Crystal, System, Functional, Remark, Result
"clean Si(001)-2×1, strained by +1.5% in its plane", "reaction SiH2Cl2(g) → SiH2Cl* + Cl* (dissociative adsorption; the two halves go to the two atoms of one dimer) at whichever two nearby dimer atoms give the lowest path (bare Si and bare Si), 2.44 nm² cell", transition-state theory on rev-vdW-DF2//r2SCAN+rVV10, r2SCAN+rVV10 missed its lab check on barriers; a barrierless path may exist, log10 of the reaction rate per free site in s⁻¹ from the gas at 1 Torr and 400 °C 2.6; log10 of the reaction rate per free site in s⁻¹ from the gas at 1 Torr and 600 °C 2.3; log10 of the reaction rate per free site in s⁻¹ from the gas at 1 Torr and 800 °C 2.2; log10 of the reaction rate per free site in s⁻¹ from the gas at 1 Torr and 1000 °C 2.2; log10 of the rate coefficient in s⁻¹ for crossing the barrier out of the adsorbed state at 400 °C 10.8; log10 of the rate coefficient in s⁻¹ for crossing the barrier out of the adsorbed state at 600 °C 11.1
"amorphous Si2N2O surface with 1.7 NH2/nm², 3.4 OH/nm² and 3.4 NH/nm²", "etch step (*NH)2(*O)SiF + H2O(g) → (*NH)(*O)SiF(OH) + *NH2 (H2O breaking the Si-N back bond), Si site with initial bond lengths Si–F 1.59 Å, Si–O 1.64 Å, Si–N 1.69 and 1.71 Å, 1.71 Å bond cleaved, 1.18 nm² cell", transition-state theory on r2SCAN+rVV10, "this method missed its lab check on barriers; its edge-sharing tetrahedra may be unusually reactive; one patch of a glass that a learned potential made; one site of one small amorphous model; the surface is metastable, as it has a lower form", log10 of the reaction rate per free site in s⁻¹ from the gas phase at 1 Torr and 25 °C -11.8; log10 of the reaction rate per free site in s⁻¹ from the gas phase at 1 Torr and 250 °C -6.0; log10 of the reaction rate per free site in s⁻¹ from the gas phase at 1 Torr and 600 °C -2.8; common logarithm of the rate coefficient in s⁻¹ for crossing the barrier from the adsorbed state at 25 °C -9.7; common logarithm of the rate coefficient in s⁻¹ for crossing the barrier from the adsorbed state at 250 °C -0.3; common logarithm of the rate coefficient in s⁻¹ for crossing the barrier from the adsorbed state at 600 °C 4.8
"Si0.5Ge0.5(100)-(2×1), with one H on each dimer atom", "etch step (*Ge)(*Si)Si(OH)2 + H2O(g) → (*Ge)Si(OH)3 + *SiH (H2O breaking the Si-Si back bond; once the site has reacted with 1 H2O), at the Si that starts bonded to O at 1.64, O at 1.65, Si at 2.36 and Ge at 2.41 Å, whose 2.36 Å bond breaks, 1.22 nm² cell", transition-state theory on HSE06-D3(BJ)//r2SCAN+rVV10 with a CCSD(T) cluster correction, r2SCAN+rVV10 missed its lab check on barriers; one random arrangement of the alloy, log10 of the reaction rate per free site in s⁻¹ from the gas phase at 1 Torr and 25 °C -15.7; log10 of the reaction rate per free site in s⁻¹ from the gas phase at 1 Torr and 250 °C -8.2; log10 of the reaction rate per free site in s⁻¹ from the gas phase at 1 Torr and 600 °C -4.2; common logarithm of the rate coefficient in s⁻¹ for crossing the barrier from the adsorbed state at 25 °C -11.6; common logarithm of the rate coefficient in s⁻¹ for crossing the barrier from the adsorbed state at 250 °C -1.6; common logarithm of the rate coefficient in s⁻¹ for crossing the barrier from the adsorbed state at 600 °C 3.7
"hydroxylated α-cristobalite SiO2(101) (4.9 OH/nm², single silanols)", "etch step (*O)3SiBr + H2O(g) → (*O)3Si(OH) + HBr(g) (H2O replacing Br), computational cell spanning 1.63 nm² in the surface plane", transition-state theory on rev-vdW-DF2//r2SCAN+rVV10, r2SCAN+rVV10 missed its lab check on barriers; a higher saddle may lie on the way, log10 of the reaction rate per free site in s⁻¹ from the gas phase at 1 Torr and 25 °C -6.3; log10 of the reaction rate per free site in s⁻¹ from the gas phase at 1 Torr and 250 °C -3.1; log10 of the reaction rate per free site in s⁻¹ from the gas phase at 1 Torr and 600 °C -1.3; common logarithm of the rate coefficient in s⁻¹ for crossing the barrier from the adsorbed state at 25 °C -5.0; common logarithm of the rate coefficient in s⁻¹ for crossing the barrier from the adsorbed state at 250 °C 1.9; common logarithm of the rate coefficient in s⁻¹ for crossing the barrier from the adsorbed state at 600 °C 5.6
otherwise H-terminated 4H-SiC(0001) with bilayer steps, "reaction SiH3CH3(g) → SiH2CH3* + H* (dissociative adsorption; SiH2CH3 goes to the C atom and H to the Si atom) at an atom of a step's edge and a top atom bonded to it (bare C and bare Si), cell cross-section 2.62 nm² parallel to the surface", transition-state theory on HSE06-D3(BJ)//r2SCAN+rVV10, r2SCAN+rVV10 missed its lab check on barriers, log10 of the reaction rate per free site in s⁻¹ from the gas at 1 Torr and 1100 °C 3.3; log10 of the reaction rate per free site in s⁻¹ from the gas at 1 Torr and 1350 °C 3.1; log10 of the reaction rate per free site in s⁻¹ from the gas at 1 Torr and 1600 °C 3.0; log10 of the rate coefficient in s⁻¹ for crossing the barrier out of the adsorbed state at 1100 °C 11.1; log10 of the rate coefficient in s⁻¹ for crossing the barrier out of the adsorbed state at 1350 °C 11.2; log10 of the rate coefficient in s⁻¹ for crossing the barrier out of the adsorbed state at 1600 °C 11.2
five-coordinate site of α-AlF3(01-12), "ligand transfer F* + GeCl4 → Cl* + GeFCl3, which hands Cl to a top Al atom (originally bonded to 5 F), simulation cell with a 1.92 nm² cross-section parallel to the surface", transition-state theory on r2SCAN+rVV10, this method missed its lab check on barriers; a lower path may exist; the products lie above the transition state, "log10 of the reaction rate per free site (s⁻¹) from the gas at 1 Torr and 150 °C 2.6; log10 of the reaction rate per free site (s⁻¹) from the gas at 1 Torr and 250 °C 2.1; log10 of the reaction rate per free site (s⁻¹) from the gas at 1 Torr and 350 °C 1.9; log10 of the unimolecular rate constant in s⁻¹ at 150 °C, adsorbed state to transition state 6.4; log10 of the unimolecular rate constant in s⁻¹ at 250 °C, adsorbed state to transition state 7.4; log10 of the unimolecular rate constant in s⁻¹ at 350 °C, adsorbed state to transition state 8.1"
"AlN(0001)-2×2, N adatom structure, H-covered", "reaction SiH4(g) + H* → SiH3* + H2(g) (exchange with a surface group; the molecule's H atom bonds to the surface group's H atom, and the rest of the molecule stays on the surface) at a surface N adatom, cell cross-section 1.00 nm² parallel to the surface", transition-state theory on RPBE//r2SCAN+rVV10, not checked against measurements, log10 of the reaction rate per free site in s⁻¹ from the gas at 1 Torr and 1100 °C -7.6; log10 of the reaction rate per free site in s⁻¹ from the gas at 1 Torr and 1350 °C -5.8; log10 of the reaction rate per free site in s⁻¹ from the gas at 1 Torr and 1600 °C -4.5
"F-Ge(100) surface (2×1, 1 F on each dimer atom)", "etch step (*Ge)2GeF2 + HF(g) → (*Ge)GeF3 + *GeH (HF breaking the Ge-Ge back bond; once the site has reacted with 1 F2), computational cell spanning 1.28 nm² in the surface plane", transition-state theory on rev-vdW-DF2//r2SCAN+rVV10, r2SCAN+rVV10 missed its lab check on barriers, log10 of the reaction rate per free site in s⁻¹ from the gas phase at 1 Torr and 25 °C -14.3; log10 of the reaction rate per free site in s⁻¹ from the gas phase at 1 Torr and 250 °C -6.7; log10 of the reaction rate per free site in s⁻¹ from the gas phase at 1 Torr and 600 °C -2.5; common logarithm of the rate coefficient in s⁻¹ for crossing the barrier from the adsorbed state at 25 °C -11.5; common logarithm of the rate coefficient in s⁻¹ for crossing the barrier from the adsorbed state at 250 °C -0.9; common logarithm of the rate coefficient in s⁻¹ for crossing the barrier from the adsorbed state at 600 °C 4.8
clean GaAs (111)B substrate with the (2×2) surface structure, "reaction PH3(g) → PH2* + H* (dissociative adsorption) at two atoms of one trimer (bare As and bare As), cell cross-section 1.66 nm² parallel to the surface", transition-state theory on HSE06-D3(BJ)//r2SCAN+rVV10, r2SCAN+rVV10 missed its lab check on barriers, log10 of the reaction rate per free site in s⁻¹ from the gas at 1 Torr and 400 °C -6.6; log10 of the reaction rate per free site in s⁻¹ from the gas at 1 Torr and 550 °C -4.8; log10 of the reaction rate per free site in s⁻¹ from the gas at 1 Torr and 700 °C -3.5; log10 of the rate coefficient in s⁻¹ for crossing the barrier out of the adsorbed state at 400 °C 0.3; log10 of the rate coefficient in s⁻¹ for crossing the barrier out of the adsorbed state at 550 °C 2.5; log10 of the rate coefficient in s⁻¹ for crossing the barrier out of the adsorbed state at 700 °C 4.0
amorphous Al2O3 slab carrying 7.2 F atoms per nm² of surface, "etch step *AlF2 + HF(g) → *AlF2-F + H (on 1 O) (HF splitting its H-F bond), one Al at the site, starting with bonds of 1.65 and 1.72 Å to F and of 1.79 and 1.82 Å to O, simulation cell of 1.11 nm²", transition-state theory on rev-vdW-DF2//r2SCAN+rVV10, "not checked against measurements; a higher saddle may lie on the way; a lower path may exist; one patch of a glass that a learned potential made; one site of one small amorphous model; the surface is metastable, as it has a lower form", log10 of the reaction rate per free site in s⁻¹ from the gas phase at 1 Torr and 250 °C 2.1; log10 of the reaction rate per free site in s⁻¹ from the gas phase at 1 Torr and 600 °C 2.2; common logarithm of the rate coefficient in s⁻¹ for crossing the barrier from the adsorbed state at 25 °C -2.8; common logarithm of the rate coefficient in s⁻¹ for crossing the barrier from the adsorbed state at 250 °C 3.9; common logarithm of the rate coefficient in s⁻¹ for crossing the barrier from the adsorbed state at 600 °C 7.4
β-Si3N4(0001) surface with 6.0 OH groups and 6.0 NH groups per nm², "etch step (*N)2(*NH)Si(OH) + HF(g) → (*N)(*NH)SiF(OH) + *NH (HF breaking the Si-N back bond (to *N), with a neighbouring group of the surface as the proton's relay), computational cell spanning 1.50 nm² in the surface plane", transition-state theory on HSE06-D3(BJ)//r2SCAN+rVV10 with a CCSD(T) cluster correction, "r2SCAN+rVV10 missed its lab check on barriers; the surface is metastable, as it has a lower form", log10 of the reaction rate per free site in s⁻¹ from the gas phase at 1 Torr and 25 °C -18.6; log10 of the reaction rate per free site in s⁻¹ from the gas phase at 1 Torr and 250 °C -9.6; log10 of the reaction rate per free site in s⁻¹ from the gas phase at 1 Torr and 600 °C -4.8; common logarithm of the rate coefficient in s⁻¹ for crossing the barrier from the adsorbed state at 25 °C -15.6; common logarithm of the rate coefficient in s⁻¹ for crossing the barrier from the adsorbed state at 250 °C -3.6; common logarithm of the rate coefficient in s⁻¹ for crossing the barrier from the adsorbed state at 600 °C 2.8
"Si0.75Ge0.25 (001) 2x1, clean, fully strained to Si, in-plane strain −1.0%", "reaction AsH3(g) → AsH2* + H* (dissociative adsorption) at the two atoms of one dimer (bare Si and bare Si), cell cross-section 2.36 nm² parallel to the surface", transition-state theory on RPBE//r2SCAN+rVV10, r2SCAN+rVV10 missed its lab check on barriers; one random arrangement of the alloy, log10 of the reaction rate per free site in s⁻¹ from the gas at 1 Torr and 400 °C 0.6; log10 of the reaction rate per free site in s⁻¹ from the gas at 1 Torr and 600 °C 1.1; log10 of the reaction rate per free site in s⁻¹ from the gas at 1 Torr and 800 °C 1.4; log10 of the reaction rate per free site in s⁻¹ from the gas at 1 Torr and 1000 °C 1.7; log10 of the rate coefficient in s⁻¹ for crossing the barrier out of the adsorbed state at 400 °C 8.6; log10 of the rate coefficient in s⁻¹ for crossing the barrier out of the adsorbed state at 600 °C 9.6